First-principles data

Calculations on AlCu2GaPd2Zr2 (P-4m2, #115) with r2SCAN+SOC yield a density of states within about 0.4 eV of the Fermi energy of 0.393 states/eV per atom.
Calculations on a two-dimensional crystal of Cl4MoOTl with HSE06 yield a calculated widest gap in the density of states around E_F of 2.325 eV, a calculated energy separation between the highest filled and lowest empty states of 2.325 eV and a maximum site-projected spin moment of 0.467 Bohr magnetons.
With PBEsol, we obtain for a substitutional vanadium impurity at the Ti site in Hf2ScTiZr4 (P4/mmm, #123) (sublattice concentration 1/4) a density of states within about 0.4 eV of the Fermi energy of 1.456 states/eV per atom, a spin polarisation in the vicinity of the Fermi level of 1.20 % and a maximum site-projected spin moment of 1.059 Bohr magnetons.
Calculations on AlSn3Sr2Zn4 (P-4m2, #115) with r²SCAN yield a unit cell dimension a of 4.501 Å and a lattice constant c of 11.44 Å.
With PBEsol, we obtain for Br substituting for Se (site 3 of 3) in Cd4Se3Te (R3m) (1 in 12) a substitution energy of 0.39 eV.
Calculations on neutral V_{Fr} in Cl6Fr2InLi (Fm-3m, #225) (30-atom cell, μ_i = μ_i(pure element)) with PBEsol yield a formation energy of 5.50 eV.
Calculations on Ni substituting for Cu in MgCu2In (P63/mmc) (1 in 12) with r2SCAN+rVV10 yield a density of states within about 0.4 eV of the Fermi energy of 0.294 states/eV per atom.
Calculations on CoFe6Mn6Ni2 (Cm, #8) with HISS yield a calculated band gap E_g of 0.00 eV.
Calculations on neutral H_{i} in O8ScTa2Y (P2, #3) (periodic cell with 24 atoms) with r²SCAN yield a max. displacement of host atoms of 0.308 Å.
Calculations on a MoTa8(110) slab (I4/mmm, #139) (d_slab = 13.9 Å) with SG4 yield a workfunction of 4.74 eV.
With PBEsol+DMFT, we obtain for Zr2Ta3Fe (R-3m) a calculated band gap E_g of 0.00 eV.
Calculations on an Ag2GeMgS4(100) slab (I-4, #82) (d_slab = 8.5 Å) with vdW-DF3-opt2 yield a valence band maximum below the vacuum level of 6.17 eV.